amorphous SiO2, one Kr atom, at one cell's bottleneck, in a ring of 7 Si and 7 O atoms, centred 2.19 Å from the nearest atom of the undisturbed glass, closest contact Kr to O 2.63 Å by transition-state theory on r²SCAN+rVV10 (remark: not checked against measurements; a learned potential made the glass; uncertain by an order of magnitude or more) => cell-specific log10 permeability (mol/(m s Pa), dilute gas, T = 200 °C) -32.8, cell-specific log10 permeability (mol/(m s Pa), dilute gas, T = 400 °C) -27.3, cell-specific log10 permeability (mol/(m s Pa), dilute gas, T = 900 °C) -21.8
Si27C18O45H54 supercell representing low-k OSG (SiCOH) with 2 terminal methyls per 3 Si, one Ar atom, at the migration bottleneck of one glass model, centred 1.71 Å from the nearest atom before gas insertion, tightest contact 2.58 Å from guest Ar to host H by transition-state theory on r²SCAN+rVV10 (remark: not checked against measurements; the glass is a bond-switching model; uncertain by an order of magnitude or more; a real film may be far more permeable) => cell-specific log10 permeability (mol/(m s Pa), dilute gas, T = 25 °C) -13.8, cell-specific log10 permeability (mol/(m s Pa), dilute gas, T = 200 °C) -13.6, cell-specific log10 permeability (mol/(m s Pa), dilute gas, T = 400 °C) -13.5